Simulation summary

Crystal; Space group; Functional; Remark; Result
Cs3InBr4; I4/mmm; DFT-LDA; -; "elastic constant C44 4.11 GPa; highest Γ-point phonon frequency of the simulation cell 113.3 cm⁻¹; Poisson's ratio (Voigt–Reuss–Hill average) 0.328; polycrystalline longitudinal elastic wave velocity vl 2.843 km/s; transverse acoustic velocity vT in polycrystalline form 1.438 km/s; Debye characteristic temperature from elastic data 140.9 K"
Ti3Ir2RhIn3; P-62m; PET-MAD-S 1.6 (machine-learned potential); -; "elastic constant C44 62.12 GPa; highest Γ-point phonon frequency of the simulation cell 260.6 cm⁻¹; Poisson's ratio (Voigt–Reuss–Hill average) 0.356; polycrystalline longitudinal elastic wave velocity vl 4.448 km/s; transverse acoustic velocity vT in polycrystalline form 2.102 km/s; Debye characteristic temperature from elastic data 274.7 K"
CoAuCu4Sn6; P-3m1, No. 164; MACE-MPA-0 (machine-learned potential); -; "elastic constant C44 33.62 GPa; Poisson's ratio (Voigt–Reuss–Hill average) 0.344; polycrystalline longitudinal elastic wave velocity vl 3.619 km/s; transverse acoustic velocity vT in polycrystalline form 1.764 km/s; Debye characteristic temperature from elastic data 218.6 K"
Nb2Fe; I4/mmm, No. 139; MEAM (force field); -; "elastic constant C44 47.12 GPa; Poisson's ratio (Voigt–Reuss–Hill average) 0.372; polycrystalline longitudinal elastic wave velocity vl 5.342 km/s; transverse acoustic velocity vT in polycrystalline form 2.415 km/s; Debye characteristic temperature from elastic data 323.9 K"
1T-ZrS2; P-3m1; PET-OMat-S+D3(BJ) (machine-learned potential); -; "elastic constant C44 14.12 GPa; Poisson's ratio (Voigt–Reuss–Hill average) 0.227"
Li2BeSiSe4; I-4, No. 82; PET-OMat-S (machine-learned potential); -; "elastic constant C44 31.08 GPa; Poisson's ratio (Voigt–Reuss–Hill average) 0.285"
La3MnGaS7; P63, No. 173; HSE06 hybrid DFT; not the ground state; "elastic constant C44 35.99 GPa; largest atomic spin magnetic moment 4.502 μB; Poisson's ratio (Voigt–Reuss–Hill average) 0.278; polycrystalline longitudinal elastic wave velocity vl 4.545 km/s; transverse acoustic velocity vT in polycrystalline form 2.521 km/s; Debye characteristic temperature from elastic data 293.6 K"
CuAg3Al4O8; R-3m; MACE-MPA-0 (machine-learned potential); -; "elastic constant C44 34.65 GPa; highest Γ-point phonon frequency of the simulation cell 665.2 cm⁻¹; ΔH_mix relative to CuAlO2 (R-3m) and AgAlO2 (R-3m) 14.26 meV per atom; Poisson's ratio (Voigt–Reuss–Hill average) 0.307"
FePdNi; I4mm; EAM (force field); -; "elastic constant C44 87.87 GPa; Poisson's ratio (Voigt–Reuss–Hill average) 0.375; polycrystalline longitudinal elastic wave velocity vl 4.569 km/s; transverse acoustic velocity vT in polycrystalline form 2.041 km/s; Debye characteristic temperature from elastic data 294.8 K"
Hf2Pd3Ag; P4mm, No. 99; PET-OMat-S (machine-learned potential); -; "elastic constant C44 59.17 GPa; Poisson's ratio (Voigt–Reuss–Hill average) 0.348; polycrystalline longitudinal elastic wave velocity vl 4.087 km/s; transverse acoustic velocity vT in polycrystalline form 1.972 km/s; Debye characteristic temperature from elastic data 254.1 K"
VMo2CrN4; P3m1, No. 156; MACE-MPA-0 (machine-learned potential); -; "elastic constant C44 150.1 GPa; Poisson's ratio (Voigt–Reuss–Hill average) 0.303; polycrystalline longitudinal elastic wave velocity vl 8.581 km/s; transverse acoustic velocity vT in polycrystalline form 4.564 km/s; Debye characteristic temperature from elastic data 721.2 K"
CdCo2F6; P-31m, No. 162; DFT (PBEsol); -; "elastic constant C44 38.96 GPa; largest atomic spin magnetic moment 2.619 μB; Poisson's ratio (Voigt–Reuss–Hill average) 0.398; polycrystalline longitudinal elastic wave velocity vl 4.810 km/s; transverse acoustic velocity vT in polycrystalline form 1.982 km/s; Debye characteristic temperature from elastic data 287.1 K"